formula, theory, remark, Ti-I separation at the saddle point for the dissociating bond [Å], Al···I distance in the TS geometry (bond making) [Å], magnitude of the TS imaginary frequency with the slab atoms held fixed [cm-1], "Q_ads^TS (Bader, net) [e]", ΔE_ZPE‡ for the forward reaction [eV]
reaction between adsorbed Al(N(CH3)2)2 and adsorbed TiI4 yielding Al(N(CH3)2)2I and TiI3 adsorbates on aluminum-terminated Al3Ti(110), rev-vdW-DF2, "the saddle is only one stage's, and another may be higher; DFT didn't follow the whole path", 2.91, 3.49, 19, -2.08, 0.01